Calculated properties

According to r²SCAN on r²SCAN+rVV10 geometries, a surface Ta atom (bonded to H and 10 Ta, and to Si of the adsorbate; level with the adsorbate-free surface's top heavy atom) beside reacted SiH2Cl2 (split into SiH (on Ta), H (on Ta) and 2 × Cl (on Ta)) on clean Ta(110) (adsorption density 0.81 nm⁻²) (remark: other products may be lower) has a ground-state Bader charge of Ta of 0.26 e and a Bader charge of Ta with the core hole (hole charge included) of -0.51 e.
According to r²SCAN on r²SCAN+rVV10 geometries, a Ta atom (bonded to H and 5 Cl) of intact adsorbed TaCl5 on Si0.5Ge0.5(100)-(2×1) slab whose dimer atoms each carry one H (adsorption density 0.82 nm⁻²) (remark: one random arrangement of the alloy; less sure, as electrons probably drifted into a level that the hole pulls down) has a Bader charge of Ta with the core hole (hole charge included) of 2.14 e and an adsorbate's uptake of Bader electrons in response to core ionisation (overstates the charge transfer) of 0.31.
According to r²SCAN on r²SCAN+rVV10 geometries, a surface Ta atom (bonded to 5 N and H; 0.7 Å below the adsorbate-free surface's top heavy atom) beside intact adsorbed Sn(NMe2)4 on bare cubic TaN(100), distorted (coverage 0.65 per nm²) (remark: the thin slab distorts; the surface is metastable, as it has a lower form; at best metastable, as a reacted form is lower) has a ground-state Bader charge of Ta of 1.70 e and a Bader charge of Ta with the core hole (hole charge included) of 1.19 e.
According to DFT (r2SCAN), silicon at the hafnium position complexed with tantalum at the hafnium position (Si_Hf–Ta_Hf) in HfZrO4 (HZO) (Pc) (polar orthorhombic phase, Hf and Zr in alternate (001) planes, charge +1, atom: Ta with 7 O at 1.91 to 2.29 Å, part of the defect) has a ground-state Bader charge of Ta of 2.95 e.
At the DFT (r2SCAN) level, Cl on Se's site next to Ta on W's site in 2H-WSe2 (P63/mmc) (2H polytype, at the measured lattice, charge 0, atom: Ta with 1 Cl at 2.50 Å and 5 Se at 2.54 to 2.56 Å, part of the defect) shows a ground-state Bader charge of Ta of 1.53 e.
At the r²SCAN on r²SCAN+rVV10 geometries level, a Ta atom (bonded to 5 F, and to Co and Si of the surface) of intact adsorbed TaF5 on CoSi2(111) without adsorbates, its outer trilayer consisting of one Co plane between two Si planes (adsorption density 0.91 nm⁻²) (remark: partly dissociated, with a bond stretched by over 18%) shows a ground-state Bader charge of Ta of 2.57 e, a Bader charge of Ta with the core hole (hole charge included) of 2.15 e and an adsorbate's uptake of Bader electrons in response to core ionisation (overstates the charge transfer) of 1.20.